Simulation summary

Compound & Space group & Case & Theory & Remark & Result \\
\hline
CoNiSn4 & R-3m, rhombohedral & - & DFT-PBEsol & - & stiffness matrix element C33 153.6 GPa; stiffness matrix element C44 50.49 GPa; Poisson's ratio (Voigt–Reuss–Hill average) 0.308; longitudinal wave velocity of the polycrystalline aggregate 4.363 km/s; transverse sound velocity v_t of the polycrystalline aggregate 2.300 km/s; θ_D from the mean sound velocity 285.1 K \\
InGa5Te3Se3 & - & neutral Te-on-Ga antisite (site 5 of 5) in a sheet, 36-atom cell & DFT (LDA) & - & calculated largest energy gap near the Fermi level 0.751 eV; calculated ε(lowest unoccupied) − ε(highest occupied) 0.000 eV \\
La2GeI2 & R-3m, rhombohedral & nanosheet, thickness of 3 layers & r²SCAN+D3(BJ) & doubtful & m_h* (harmonic average over directions) 0.433 m_e \\
MAX-phase V2GaC & - & substitutional Zr impurity at the Ga site, on 1 of 8 sublattice sites & DFT-r2SCAN & - & DOS within ~0.4 eV of E_F 0.577 states/eV per atom \\
CdSiSb2 & I-42d & (110) surface, 9.0 Å film & WC & doubtful: it includes the strain energy of another functional's geometry & γ_surf 0.54 J/m^2 \\
Ca2Pt7CuP3 & I-4m2, tetragonal & neutral H in an interstitial position, vs. pure elements, 26 atoms/cell & r²SCAN+SOC & doubtful: it includes the strain energy of another functional's geometry & formation energy 0.54 eV \\
TiAl3N4 & I4/mmm, tetragonal & - & optB88-vdW & - & calculated band gap 0.00 eV \\
TiVC2 & P63/mmc & (11-20) surface, 4.5 Å film & DFT-r2SCAN & doubtful: the cells may be in different spin or electronic states, so their differences needn't come from the stated change & γ_surf 3.36 J/m^2 \\
Ti3NbGe8 & C222, orthorhombic & - & DFT-r2SCAN & - & cell length a 8.634 Å; lattice parameter b 8.784 Å; c-axis length 5.032 Å \\
Pt8Sb & I4/mmm & (100) surface, 8.4 Å film & DFT-r2SCAN & - & DOS within ~0.2 eV of E_F 1.101 states/eV per atom \\
NaCN4H3O & Pmma, orthorhombic & substitutional P impurity at the C site, on 1 of 4 sublattice sites & HSE06+D3 & - & calculated largest energy gap near the Fermi level 2.017 eV; calculated ε(lowest unoccupied) − ε(highest occupied) 2.017 eV; total spin magnetic moment of the cell 1 μ_B; maximum local spin moment 0.221 μ_B \\
Ta16Cu2Au2Al3Ga & I422, tetragonal & - & DFT-r2SCAN & - & density 14.49 g/cm³; nearest-neighbor distance averaged over all atoms 2.612 Å; cell length a 8.985 Å; c-axis length 10.13 Å; mean interatomic distance between gallium and its 10 nearest neighbouring atoms 2.663 Å; mean interatomic distance between aluminum and its 10 nearest neighbouring atoms 2.687 Å \\